Computed values

1. triclinic Zn2SnPbPBi2Sb (space group P1), (1+1) SL: DFT (PBEsol) formation energy from the elements 0.08 eV per atom
2. hexagonal ordered AlAs0.5P0.5 (space group P-6m2), (1+1) SL: PET-MAD-S 1.6 (machine-learned potential) bulk modulus B 96 GPa